Simulation summary

Task: estimate the DFT (r2SCAN) result for Zr2VMn3 (P63/mmc, #194).
Answer: ε_2 at 0.5 eV excluding the intraband (Drude) term 80, ε_2 at 0.75 eV excluding the intraband (Drude) term 41, ε_2 at 1 eV excluding the intraband (Drude) term 32, ε_2 at 1.25 eV excluding the intraband (Drude) term 31, ε_2 at 1.5 eV excluding the intraband (Drude) term 26 and ε_2 at 2 eV excluding the intraband (Drude) term 24

Q: What does DFT (r2SCAN) give for Sc3Ni8Ga4 (Fm-3m, #225)?
A: The ε_2 at 3 eV excluding the intraband (Drude) term is 12 and the ε_2 at 5 eV excluding the intraband (Drude) term is 7.0.

Task: estimate the DFT (r2SCAN) result for Zr8In2C3N3 (P-3m1, #164).
Answer: ε_2 at 0.5 eV excluding the intraband (Drude) term 47, ε_2 at 0.75 eV excluding the intraband (Drude) term 46, ε_2 at 1 eV excluding the intraband (Drude) term 36, ε_2 at 1.25 eV excluding the intraband (Drude) term 24, ε_2 at 1.5 eV excluding the intraband (Drude) term 26 and ε_2 at 2 eV excluding the intraband (Drude) term 21

Q: What does DFT (r2SCAN) give for La4PdIn3 (P4/mmm, #123)?
A: The ε_2 at 3 eV excluding the intraband (Drude) term is 9.9 and the ε_2 at 5 eV excluding the intraband (Drude) term is 7.9.

Q: What does DFT (r2SCAN) give for Mo4SiB (P4/mcc)?
A: The ε_2 at 3 eV excluding the intraband (Drude) term is 20 and the ε_2 at 5 eV excluding the intraband (Drude) term is 13.

Task: estimate the DFT (r2SCAN) result for Sr2Ga7Sn (P-4m2, #115).
Answer: ε_2 at 3 eV excluding the intraband (Drude) term 20 and ε_2 at 5 eV excluding the intraband (Drude) term 4.8

Task: estimate the DFT (r2SCAN) result for Ba3In4Sn4 (Immm, #71).
Answer: ε_2 at 0.5 eV excluding the intraband (Drude) term 50, ε_2 at 0.75 eV excluding the intraband (Drude) term 36, ε_2 at 1 eV excluding the intraband (Drude) term 32, ε_2 at 1.25 eV excluding the intraband (Drude) term 32, ε_2 at 1.5 eV excluding the intraband (Drude) term 27 and ε_2 at 2 eV excluding the intraband (Drude) term 21

Q: What does DFT (r2SCAN) give for IrAl3 (P42/mnm, #136)?
A: The ε_2 at 3 eV excluding the intraband (Drude) term is 17 and the ε_2 at 5 eV excluding the intraband (Drude) term is 11.

Task: estimate the DFT (r2SCAN) result for Ni4AlSi (C2/m).
Answer: ε_2 at 3 eV excluding the intraband (Drude) term 8.0 and ε_2 at 5 eV excluding the intraband (Drude) term 7.2

Q: What does DFT (r2SCAN) give for CaMgAgGe2 (I-4m2, #119)?
A: The ε_2 at 3 eV excluding the intraband (Drude) term is 11 and the ε_2 at 5 eV excluding the intraband (Drude) term is 8.3.

Q: What does DFT (r2SCAN) give for Mg4Pt3Au (P4/mmm)?
A: The ε_2 at 0.5 eV excluding the intraband (Drude) term is 88, the ε_2 at 0.75 eV excluding the intraband (Drude) term is 54, the ε_2 at 1 eV excluding the intraband (Drude) term is 30, the ε_2 at 1.25 eV excluding the intraband (Drude) term is 20, the ε_2 at 1.5 eV excluding the intraband (Drude) term is 17 and the ε_2 at 2 eV excluding the intraband (Drude) term is 16.

Q: What does DFT (r2SCAN) give for SrAu2Sn2 (P4/nmm, #129)?
A: The ε_2 at 0.5 eV excluding the intraband (Drude) term is 73, the ε_2 at 0.75 eV excluding the intraband (Drude) term is 32, the ε_2 at 1 eV excluding the intraband (Drude) term is 20, the ε_2 at 1.25 eV excluding the intraband (Drude) term is 24, the ε_2 at 1.5 eV excluding the intraband (Drude) term is 16 and the ε_2 at 2 eV excluding the intraband (Drude) term is 14.